DFT results

According to r²SCAN, Ta3VC4 in Cmmm has a shear modulus of 224 GPa and a modulus of elasticity of 540 GPa.